Zr3InC2 (P63/mmc), gap: HSE06
functional: an index that was given by hand
remark: with an index that was given by hand
two-pitch best-focus delta of the mask: 12.8 nm
thickness giving an optical density (OD) of 3 at a wavelength of 193 nm: 60 nm
image contrast of the mask's dense lines: 93.4 %
film RI at 193 nm: 1.07
film extinction coefficient at 193 nm: 1.88

Co-Ni compound Co3Ni8 (C2/m), gap: HSE06
functional: Meep, on PBEsol
two-pitch best-focus delta of the mask: 10.6 nm
image contrast of the mask's dense lines: 92.5 %

Ni-Al compound Ni7Al (I4/mmm), gap: HSE06
functional: Meep, on PBEsol
two-pitch best-focus delta of the mask: 9.8 nm
image contrast of the mask's dense lines: 93.8 %

Hf-Ti-W compound HfTiW4 (F-43m), gap: HSE06
functional: an index that was given by hand
remark: with an index that was given by hand
two-pitch best-focus delta of the mask: 14.3 nm
thickness giving an optical density (OD) of 3 at a wavelength of 193 nm: 42 nm
image contrast of the mask's dense lines: 91.4 %
film RI at 193 nm: 0.90
film extinction coefficient at 193 nm: 2.68

Co5Al4Ge (cobalt aluminum germanide) (P4/mmm), gap: HSE06
functional: an index that was given by hand
remark: with an index that was given by hand
two-pitch best-focus delta of the mask: 10.7 nm
thickness giving an optical density (OD) of 3 at a wavelength of 193 nm: 48 nm
image contrast of the mask's dense lines: 92.5 %
film RI at 193 nm: 1.31
film extinction coefficient at 193 nm: 2.29

Pt3Bi2Se2 (platinum bismuth selenide) (I213), gap: HSE06
functional: Meep, on PBEsol
two-pitch best-focus delta of the mask: 7.7 nm
image contrast of the mask's dense lines: 94.4 %

CaTi2O4 (calcium titanium oxide) (Cmcm), gap: HSE06
functional: an index that was given by hand
remark: with an index that was given by hand
two-pitch best-focus delta of the mask: 7.7 nm
thickness giving an optical density (OD) of 3 at a wavelength of 193 nm: 117 nm
image contrast of the mask's dense lines: 100 %
film RI at 193 nm: 1.70
film extinction coefficient at 193 nm: 0.91

NaBa2O (Cmme), gap: HSE06
functional: an index that was given by hand
remark: with an index that was given by hand
two-pitch best-focus delta of the mask: 14.7 nm
thickness giving an optical density (OD) of 3 at a wavelength of 193 nm: 220 nm
image contrast of the mask's dense lines: 98.4 %
film RI at 193 nm: 1.00
film extinction coefficient at 193 nm: 0.49